formula; space group; system; method; remark; result
O₂ adsorbed on the Ru(0001) surface precovered with 2.9 × 10^14 PF₃/cm²; -; 1.02 nm² surface supercell; rev-vdW-DF2; "this method missed its lab check on clean surfaces; an adsorbed state may be short-lived"; E_ads (negative if bound) -2.24 eV
second transition state in the aqueous cleavage of the Si-Sb bond of SiF3-SbH2 (a cluster model of antimony-doped silicon) by HF2⁻; -; "3 further explicit waters, etchant at 1 mol/L, associative path; at this point: Si-F forms and H transfer"; B3LYP-D4/C-PCM; -; "silicon–antimony separation along the bond to the leaving group 2.637 angstrom; unsigned wavenumber of the imaginary mode 144 cm-1; length of the partially formed Si-F bond 2.357 angstrom; ∠(incoming group···central atom–leaving group) 82 degrees"
amorphous 3:2:1 indium-gallium-zinc oxide; -; "Ga atom (neighbours O at 1.82, 1.84, 1.88 and 1.88 Å; nearest metal In at 3.26 Å; 2.66 Å from the defect) at interstitial H (charge +1; as a hydroxyl; nearest metals Ga at 2.3 Å, Zn at 2.5 Å, Ga at 2.7 Å, In at 2.7 Å and Ga at 3.0 Å)"; HSE06 ΔSCF on r2SCAN geometries; "not checked against measurements; a learned potential made the glass; without the cell's charged background, about 0.2 eV higher per unit of positive charge"; Ga 2p BE shift vs. mean Ga BE of the defect-free film 0.12 eV
the reaction H2O2* → OOH* + H* on Rh(111) precovered with 9.9 CO per nm²; -; 1.01 nm² cell; rev-vdW-DF2; "this method missed its lab check on clean surfaces' barriers; the clean surface's value is doubtful"; change in transition-state energy from the clean surface, with both energies relative to the gas 0.51 eV
zinc-blende InP; F-43m; Be on In's site, charge -1, Td symmetry, local vibrational mode: the 2nd highest of 2, 3-fold degenerate, in a phonon gap; RPBE at r2SCAN's lattice; its lab check passed, but had no case like this; vibrational wavenumber in the harmonic approximation using a cell with 64 sites and a single k point 240 cm-1
amorphous 2:3:1 indium-gallium-zinc oxide; -; "O atom (bonded to 1 In and 2 Ga; 3.59 Å from the defect) at an O vacancy (charge +2; the missing O was bonded to 2 In, 1 Ga and 1 Zn; nearest metals In at 2.3 Å, Zn at 2.3 Å, In at 2.9 Å, Ga at 2.9 Å and Ga at 3.4 Å)"; LAK on r2SCAN geometries; "such values missed their lab check; a learned potential made the glass"; ¹⁷O quadrupole coupling C_Q (eQV_zz/h) 5.60 MHz
Si₂N₂O; Cmc2₁; Co on the Si site (Co_Si), charge -1, spin 2, about C1 symmetry, nucleus: Co with 1 O at 1.79 Å and 3 N at 1.88 Å, part of the defect and with the most spin; r2SCAN on HSE06 geometries; -; Voronoi atomic spin population ρ 2.939 electrons
H interstitial in amorphous In-La-O (In:La = 5:1); -; site mean; HSE06 + transition-state theory with r2SCAN prefactors; "a learned potential made the glass; not checked against measurements; a larger cell would probably lower r2SCAN's barrier at some sites"; "log10 rate constant (s⁻¹) at 100 °C for transfer of H from metal to oxygen forming OH, lowest-barrier path, charge state -1 -0.7; log10 rate constant (s⁻¹) at 250 °C for transfer of H from metal to oxygen forming OH, lowest-barrier path, charge state -1 3.2; log10 rate constant (s⁻¹) at 400 °C for transfer of H from metal to oxygen forming OH, lowest-barrier path, charge state -1 5.4"
CCCC(CF₃)O on the Al/Cu-terminated (101) facet of the θ phase of CuAl₂; -; -; RPBE//rev-vdW-DF2; "the same calculation in rev-vdW-DF2 missed its lab check; the surface itself rearranges"; formation energy relative to CH₄(g), H₂O(g), HF(g) and H₂(g) 10.73 eV
(011̄2) InF₃; -; ligand transfer F* + BBr3 → Br* + BFBr2, which hands Br to a top In atom (originally bonded to 6 F), surface unit cell of 1.17 nm²; r2SCAN+rVV10; not checked against measurements; "ΔE_min of the bound states found relative to the separated reactants -2.66 eV; reaction energy from the strongest-bound state located to the separated products 1.47 eV"
AlN; F-43m; cleavage on the (111) plane, cut between atomic planes 1.89 Å apart, with Al outermost on one side and N on the other; r²SCAN; "not checked against measurements; may depend on the slab's thickness"; "relaxed cleavage energy (sum over both faces, 1×1 cell) 7.56 J/m²; rigid W_sep (both faces together, unrelaxed) 8.28 J/m²; rigid separation energy per cut bond 4.27 eV"
a-SiO₂ surface at a coverage of 4.1 OH/nm²; -; "band of the bend of OH bonded to Si (the lower in wavenumber of 2 such; 2 modes per cell) at the reacting site after the step O-H* + SiMe3(NEt2) → O-SiMe2(NEt2)* + CH4, 1.5 nm² supercell"; r2SCAN+rVV10; "such values missed their lab check in r2SCAN+rVV10; one small patch, and a learned potential made the glass; the product may have lower forms"; harmonic freq. (intensity-weighted avg.) 1077 cm-1
indium gallium oxide (amorphous, 1 In per 5 Ga); -; "O atom (bonded to 1 In and 2 Ga; 3.18 Å from the defect) at interstitial H (charge +1; as a hydroxyl; nearest metals Ga at 2.3 Å, In at 2.6 Å, Ga at 2.7 Å, In at 2.9 Å and In at 2.9 Å)"; LAK on r2SCAN geometries; "such values missed their lab check; a learned potential made the glass"; ¹⁷O quadrupole coupling C_Q (eQV_zz/h) 4.86 MHz
cubic diamond (C); -; substitutional Cr (Cr_C), charge -1, spin 1/2, about D2d symmetry, nucleus: Cr with 12 C at 1.78 to 2.57 Å, part of the defect and with the most spin; HSE; -; "Voronoi atomic spin population ρ 0.949 electrons; net s-electron spin within the atom's projector augmented-wave sphere 0.043 electrons; p contribution to the site's PAW-sphere spin magnetisation -0.003 electrons; d-orbital spin population in the atom's PAW sphere 0.970 electrons"
tetragonal perovskite TiBaO₃; -; W interstitial defect (Wᵢ); r²SCAN; "the perfect host is probably unstable at 0 K; the guest may have taken a host atom's site; this charge state isn't settled"; Bader charge of the W atom in charge state 0 2.25 e
bixbyite In₂O₃; -; vacancy–Mo defect pair (Vac_In–Mo_In), at In sites with 6 O neighbors (average 2.19 Å) and 6 O neighbors (average 2.19 Å), spin moment 1 μB in the +3 charge state and 0 μB in the +2 charge state; DD-r2SCAN; one charge is never the lowest (negative U); "mass-weighted displacement ΔQ between charge states +3 and +2 3.44 amu^½ Å; largest single-atom relaxation between charge states +3 and +2 0.14 angstrom"